Computed values

1. Cu<sub>2</sub>CoTi<sub>3</sub>S<sub>8</sub> (R-3m, rhombohedral): DFT (r2SCAN) formation enthalpy -1.1 eV per atom
2. CaAgF<sub>6</sub> (P-1, triclinic): r²SCAN shifted to the HSE06 gap static refractive index n(0) 2.09, ε<sub>∞</sub> 4.35, n at 589 nm 3.01, static electronic birefringence 0.720, optical anisotropy Δn (589 nm) 2.498, absorption threshold for vertical transitions at α = 1 μm⁻¹ 2.29 eV